Q: What does r2SCAN meta-GGA give for EuHfP2 (#166)?
A: The net magnetization is 0.0 μB per atom.

Task: estimate the r2SCAN+SOC result for Ba3Zn5Sc2O11 (#216).
Answer: r2SCAN-calculated gap including spin-orbit effects 3.03 eV

Task: estimate the r2SCAN meta-GGA result for Na3Cm2(BO3)3 (Amm2).
Answer: nearest-neighbour bond length d(B–O) 1.36 Å, nearest-neighbour bond length d(Na–O) 2.32 Å and nearest-neighbour distance d(Cm–O) 2.37 Å

Q: What does r2SCAN meta-GGA give for La3Rh2Si4 (#12)?
A: The elastic tensor component C44 is 40.5 GPa, the elastic tensor component C55 is 60.4 GPa, the elastic tensor component C66 is 42.6 GPa, the elastic tensor component C15 is -13.9 GPa, the elastic tensor component C25 is -10.4 GPa and the elastic tensor component C35 is -20.8 GPa.

Q: What does r2SCAN meta-GGA give for LaPtCuGe2 (P4/nmm)?
A: The lanthanum 5d occupation number per atom is 2.2, the lanthanum 5d band centre (filled states only, Fermi level at zero) is -2.69 eV, the lanthanum 4f occupation number per atom is 0.2, the lanthanum 4f band centre (filled states only, Fermi level at zero) is -1.88 eV, the platinum 5d occupation number per atom is 8.9 and the platinum 5d band centre (filled states only, Fermi level at zero) is -4.11 eV.

Task: estimate the r2SCAN+rVV10 result for C15H17NO2 (#4).
Answer: average volume per atom 9 Å³/atom

Task: estimate the r2SCAN meta-GGA result for CoGaSn (#12).
Answer: net magnetization 0.0 μB per atom

Q: What does r2SCAN+rVV10 give for NaBaLaBr6 (#163)?
A: The splitting of the top two valence bands is 0.00 eV.

Task: estimate the HSE06 hybrid DFT result for AlGeO3 (P-31m).
Answer: computed E_g (direct) 5.04 eV and computed band gap including spin-orbit coupling 5.04 eV

Task: estimate the r2SCAN meta-GGA result for Sr3AgIn3 (#12).
Answer: DOS(E_F) 0.63 per eV per atom

Q: What does r2SCAN meta-GGA give for YCuBC (#129)?
A: The Y-site V_zz is 3.23 ×10²¹ V/m², the EFG asymmetry parameter η at the Y site is 0.00, the Cu-site V_zz is 0.68 ×10²¹ V/m², the EFG asymmetry parameter η at the Cu site is 0.00, the size of the Cu NMR quadrupolar coupling C_Q is 3.64 MHz and the highest NQR transition frequency for Cu is 1.82 MHz.

Q: What does r2SCAN shifted to the HSE06 gap give for PrBiCu2O2S2 (#99)?
A: The n_⊥c (λ = 589 nm) is 2.98 and the real part of the refractive index for E ∥ c at 589 nm is 3.11.